CTe2 (Cmce) (at 3 GPa) was studied in mBEEF, where its DOS within ~0.2 eV of E_F equals 0.102 states/eV per atom.